Cs6NaBiTe (P-6)
functional: PBE
volume: 63.1 Å³/atom